Calculated properties

## hexagonal Ta3VN4 in P-6m2, no. 187, (11-20) facet, thickness t = 7.2 Å
r²SCAN+D3(BJ) results
remark: doubtful
highest spin magnetic moment among all atomic sites: 1.218 Bohr magnetons

## ZrMoSi in Pnma, (001) surface, 4.1 Å film
r²SCAN results
E_vac − EF: 4.19 eV

## monoclinic Ni3Ag6InSb in Cm, no. 8
HSEsol results
atomic volume: 15.7 Å³ per atom

## Cs2RhF6 in P-3m1
GGA-PBEsol results
magnetization M: 0.11 μB/atom

## monoclinic Cd4Se2STe in Cm, no. 8
Stillinger-Weber (force field) results
bulk modulus: 52 GPa

## cubic cesium hexachlororuthenate(IV) in Fm-3m, no. 225
r²SCAN results
lattice parameter a: 10.28 Å
ρ: 3.542 g cm⁻³
⟨dNN⟩: 2.631 Å
minimum nearest-neighbour distance: 2.342 Å

## LuNi in Pnma, (010) surface, 8.0 Å film
r²SCAN+rVV10 results
density of states N(E) averaged over approximately EF ± 0.2 eV: 0.685 states/eV per atom

## rhombohedral Ti5Si in R32, no. 155
GGA-PBEsol results
calculated bandgap: 0.00 eV